Compound & Case & Method & Remark & Mean in-plane stress (positive if tensile) [GPa] \\
\hline
perovskite SrTiO3 with 4 Ca for Sr in 8 formula units & one quasi-random cell, (001) film at +2% biaxial strain, space group Pm & DFT-LDA & not checked against measurements; for one orientation of the dopants & 4.2 \\